| Crystal | Symmetry | Theory | Formation energy [eV/atom] |
|---|---|---|---|
| LuPtIn | P-62m | r2SCAN | -1.09 |